Calculated properties

When VAl2Fe (Fmmm) is calculated with r²SCAN, the density of states within about 0.4 eV of the Fermi energy is 0.589 states/eV per atom, the spin polarization near E_F is 11.57 % and the max. atomic spin moment m_s is 2.377 μ_B.